formula & symmetry & functional & remark & result \\
\hline
Si2GeO6 & C2 & DFT-PBEsol & - & formation energy per atom -2.48 eV/atom \\
Zr2TiN3 & P2/m & rSCAN & - & N(E) within ~0.4 eV of E_F 0.392 states/eV per atom \\
Hf2TiNb2C2N3 & Imm2 & DFT-PBE & doubtful: it includes the strain energy of another functional's geometry & formation energy per atom -1.20 eV/atom \\
Ti2NbN3 & I4/mmm & PET-OMat-S (machine-learned potential) & without LO-TO splitting & maximum zone-center phonon frequency (no LO-TO splitting) 564 1/cm \\